Simulation summary

| Compound | Case | Theory | Remark | ⁹³Nb quadrupolar coupling constant (CQ) [MHz] | ηQ |
|---|---|---|---|---|---|
| monoclinic hafnium oxide | In(Hf)-Nb(Hf) associate, charge +1, spin 1/2, about C1 symmetry, nucleus: Nb with 7 O at 1.88 to 2.26 Å, part of the defect, 3.75 Å from the atom with the most spin | HSE06 | not checked against measurements | -53.8 | 0.14 |